First-principles data

At the optB88-vdW//rev-vdW-DF2 level, SiCl3CH3(ads) → SiCl2CH3(ads) + Cl(ads) on the Ru(0001) surface (remark: the same calculation in rev-vdW-DF2 missed its lab check) shows an E_TS − E_IS, with the adsorbed reactant as initial state of 0.45 eV and a TS energy vs. gas-phase reactant of -0.27 eV.

According to optB88-vdW//rev-vdW-DF2, the surface reaction MoCl4_ads → MoCl3_ads + Cl_ads on Mo(110) with 7.1 × 10¹⁴ cm⁻² of preadsorbed CH3 (1.12 nm² cell) (remark: the same calculation in rev-vdW-DF2 missed its lab check on clean surfaces' barriers) has an E_TS − E_IS, with the adsorbed reactant as initial state of 0.68 eV, a TS energy vs. gas-phase reactant of -1.47 eV and a difference in gas-referenced transition-state energy between the covered and clean surfaces (covered − clean) of 4.01 eV.

According to optB88-vdW//rev-vdW-DF2, the surface reaction HCOOH_ads → CHOH_ads + O_ads on Rh(111) with 6.0 × 10¹⁴ cm⁻² of preadsorbed CO (1.01 nm² cell) (remark: the same calculation in rev-vdW-DF2 missed its lab check on clean surfaces' barriers) has an E_TS − E_IS, with the adsorbed reactant as initial state of 1.34 eV, an E_a of the reverse step, with the products adsorbed apart as the reference of 0.71 eV and a TS energy vs. gas-phase reactant of 0.28 eV.